Simulation summary

- 3C-SiC [F-43m], Fe on C's site, charge +3, 3 unpaired electrons, Fe relaxed off the site, like an interstitial beside a vacancy: PBEsol (remark: from a small supercell, whose images affect the defect strongly) distance from Fe to Si (the 7th nearest Si among the neighbors of Fe and of its starting site) 3.69 Å, stretching force constant between Fe and Si (the 7th nearest Si among the neighbors of Fe and of its starting site) -0.9 eV/Å²